First-principles data

| Crystal | Space group | System | Theory | Remark | Substitution energy E_sub [eV] |
|---|---|---|---|---|---|
| MoWNbSe6 | Cm, #8 | N on the Se site (site 3 of 6), 1 out of 18 | PET-OMat-S (machine-learned potential) | doubtful: it includes the strain energy of another functional's geometry | 1.25 |